Computed values

Within optB88-vdW//rev-vdW-DF2, Br atom transfer from adsorbed SiBr2Cl2 to the Si-terminated C54-TiSi2(111) surface, leaving SiBrCl2* (remark: not checked against measurements) is found to have a reaction energy (each species adsorbed separately) of -0.88 eV.

Within HSE, an O vacancy near the interface of amorphous SiO2 on amorphous InGaZnO4 (model 2) (4.4 Å into the amorphous InGaZnO4 from interface 2, at a site bonded to 1 Ga + 1 In + 1 Zn) (remark: one site in one model; this method missed its lab check) is found to have an isotropic Ga-69 hyperfine coupling of the atom with the most spin (charge state +1) of 1871.4 MHz.